Simulation summary

Q: What does r2SCAN meta-GGA give for the Vac_{Ta}[0] defect in trigonal Ti5TaAl2C4 [P-3m1, No. 164] (supercell size: 48 atoms)?
A: The average outward displacement of the defect's nearest neighbors is 0.066 angstrom and the maximum host-atom displacement Δr_max is 0.087 angstrom.

Q: What does r2SCAN meta-GGA give for TiNiSi-type LaPdSn(001) (t_film = 7.9 Å)?
A: The theoretical energy band gap is 0.0 eV.

Task: estimate the MACE-MPA-0 (machine-learned potential) result for rhombohedral Sc2Co3Pt [R-3m, No. 166].
Answer: shear modulus (VRH average) 58.97 GPa, Hill-averaged Young's modulus 157.2 GPa, single-crystal elastic constant C11 249.1 GPa, single-crystal elastic constant C12 129.9 GPa, single-crystal elastic constant C13 111.1 GPa and single-crystal elastic constant C33 216.2 GPa

Task: estimate the HSE06 hybrid DFT result for orthorhombic MgHf2In3 [Cmmm, No. 65].
Answer: DOS near EF (about ±0.4 eV) 0.299 states/eV per atom

Q: What does AM05 give for N substituting for O (3-fold site) in SrCu2O3 [Cmmm] (1 in 18)?
A: The DOS near EF (about ±0.4 eV) is 0.364 states/eV per atom.

Q: What does r2SCAN meta-GGA give for the O_{C} defect (site 3 of 3) in rhombohedral Zr2Ta3C5 [R-3m, No. 166] (20% O doping)?
A: The a is 3.219 angstrom, the average distance from the dopant site to its 6 nearest neighbors is 2.351 angstrom and the volume change per atom is 0.680 %.

Task: estimate the HSEsol result for trigonal SrAlSiH(11-20) [P3m1, No. 156] (t_film = 12.6 Å).
Answer: theoretical smallest direct gap 1.520 eV

Q: What does r2SCANh give for the S_{O} defect (site 2 of 3) in thortveitite-type Sc2Ge2O7 [C2/m, No. 12] (1/21 substitution)?
A: The theoretical largest gap near EF is 5.126 eV and the theoretical energy gap between occupied and unoccupied states is 5.126 eV.

Task: estimate the OFR2 result for the Vac_{P}[0] defect (site 2 of 2) in triclinic GaAl6P3As4 [P-1, No. 2] (supercell size: 28 atoms).
Answer: DOS near EF (about ±0.4 eV) 0.212 states/eV per atom

Task: estimate the DFT (PBEsol) result for monoclinic RbTlS [C2/m, No. 12].
Answer: mean atomic volume 34 Å³ per atom

Q: What does DFT (PBEsol) give for tetragonal TiIrCoGe [I-4m2, No. 119]?
A: The formation energy per atom is -0.6 eV per atom.

Task: estimate the r2SCAN meta-GGA result for tetragonal InGa2Al2P5 [I-4m2, No. 119].
Answer: formation energy per atom -0.6 eV per atom

Q: What does r2SCAN meta-GGA give for hexagonal TiNb2Zn6(10-10) [P6/mmm, No. 191] (t_film = 12.6 Å)?
A: The γ_surf is 1.8 J m⁻².

Task: estimate the HSE06 hybrid DFT result for the Vac_{Cu}[0] defect (site 1 of 2) in tetragonal Cu3AlTe4 [I-42m, No. 121] (supercell size: 32 atoms).
Answer: DOS near EF (about ±0.4 eV) 0.527 states/eV per atom

Task: estimate the WC result for the (100) surface of V5Al3 [I-4m2] (5.5 Å film).
Answer: work function 4.1 eV

Q: What does HSE06 hybrid DFT give for the Cl_{S} defect (next to 2 Ba, 3 K and 1 Th) in monoclinic K2BaThS4 [P2/m, No. 10] (1/16 substitution) (remark: doubtful: it includes the strain energy of another functional's geometry)?
A: The energy of substitution is 0.4 eV.

Q: What does HSE06 hybrid DFT give for cubic Hf2MnIr [Fm-3m, No. 225] (remark: doubtful)?
A: The DOS near EF (about ±0.4 eV) is 0.113 states/eV per atom.

Task: estimate the PET-OMAD-S (machine-learned potential) result for hexagonal Mo4GaGeC2 [P-6m2, No. 187].
Answer: B0 193 GPa

Q: What does HSE06 hybrid DFT give for monoclinic Mg3Zn3S5Se(010) [Cm, No. 8] (t_film = 17.7 Å)?
A: The γ_surf is 0.5 J m⁻².

Q: What does r2SCAN meta-GGA give for the (001) surface of NbCoSi [P4/nmm] (6.2 Å film)?
A: The average nearest-neighbor distance is 2.477 angstrom, the film thickness (nucleus to nucleus) is 3.776 angstrom and the separation of the closest pair of atoms is 2.439 angstrom.

Q: What does PBEsol+D3(BJ)-ATM give for tetragonal HfTi3Ir2Al16 [I4mm, No. 107]?
A: The theoretical energy band gap is 0.0 eV.

Task: estimate the r2SCAN+SOC result for the Vac_{Si}[0] defect (site 3 of 7) in triclinic ordered Ge0.1875Si0.8125 [P1, No. 1] (supercell size: 32 atoms).
Answer: theoretical energy gap between occupied and unoccupied states 0.000 eV

Q: What does PET-OMat-S (machine-learned potential) give for Y4Sb3Bi [Pm-3m]?
A: The B0 is 56 GPa.

Task: estimate the r2SCAN meta-GGA result for the As_{S} defect in tetragonal AuCu2GaS4 [I-42m, No. 121] (1/16 substitution).
Answer: a 5.417 angstrom, length of lattice vector c 10.50 angstrom, average distance from the dopant site to its 4 nearest neighbors 2.416 angstrom and volume change per atom 0.734 %

Task: estimate the DFT (PBEsol) result for Rb3TlTa2S2Br10 [Pmm2].
Answer: electron effective mass 1.04 m_0

Q: What does HSE06 hybrid DFT give for the Vac_{Ni}[0] defect in tetragonal LiNi2P2 [I4/mmm, No. 139] (supercell size: 25 atoms)?
A: The DOS near EF (about ±0.4 eV) is 0.371 states/eV per atom.

Q: What does DFT-LDA give for a (111) thin film of PrSn3 (about 8 Å thick, with lead in place of the outermost tin)?
A: The magnetic moment is 0.6 Bohr magnetons per atom.

Q: What does MACE-MPA-0 (machine-learned potential) give for monoclinic Zr2CoSi2 [C2/m, No. 12]?
A: The formation energy per atom is -0.9 eV per atom.

Q: What does DFT (PBEsol) give for Zr substituting for Hf in tetragonal SrHfO3 [I4/mcm] (1 in 8)?
A: The energy of substitution is 0.2 eV.

Task: estimate the r2SCAN meta-GGA result for monoclinic LaRh3 [C2/m, No. 12].
Answer: DOS near EF (about ±0.4 eV) 0.925 states/eV per atom

Task: estimate the HSE06 hybrid DFT result for tetragonal MnIr4(001) [I4/m, No. 87] (t_film = 7.6 Å) (remark: not the ground state).
Answer: magnetic moment 0.6 Bohr magnetons per atom

Task: estimate the vdW-DF3-opt1 result for triclinic ordered Ge0.125Si0.875 [P1, No. 1].
Answer: theoretical largest gap near EF 0.521 eV and theoretical energy gap between occupied and unoccupied states 0.521 eV